Simulation summary

Q: What does DD-PBE0 on HSE06 geometries give for Sb_N in wurtzite gallium nitride (charge +1, spin 1/2, about C1 symmetry, nucleus: Ga with 3 N at 1.93 Å and 1 Sb at 2.40 Å, 2.4 Å from the atom with the most spin) (remark: the isotropic part lacks core polarization)?
A: The gallium-69 contact hyperfine constant is -40.4 MHz and the b(⁶⁹Ga) (axial hf term, A∥ = a + 2b) is -2.05 MHz.

Q: What does DD-PBE0 on HSE06 geometries give for Oᵢ in β-gallium oxide (charge -1, spin 1/2, about Ci symmetry, nucleus: Ga with 4 O at 1.81 to 1.86 Å, 6.06 Å from the atom with the most spin, mean of 2 alike) (remark: this charge is never the stable one; the isotropic part lacks core polarization)?
A: The gallium-69 contact hyperfine constant is 4.27 MHz and the b(⁶⁹Ga) (axial hf term, A∥ = a + 2b) is 0.51 MHz.

Task: estimate the r2SCAN on HSE06 geometries result for a Hᵢ-V_Zn pair in IGZO (space group P2/m) (Ga and Zn ordered in rows, charge 0, spin 1/2, about C1 symmetry, nucleus: Ga with 4 O at 1.82 to 1.88 Å, 2.69 Å from the atom with the most spin) (remark: this charge is never the stable one; the isotropic part lacks core polarization; in a test radical the isotropic part was over 25% off the all-electron value).
Answer: gallium-69 contact hyperfine constant -32.9 MHz and b(⁶⁹Ga) (axial hf term, A∥ = a + 2b) 0.39 MHz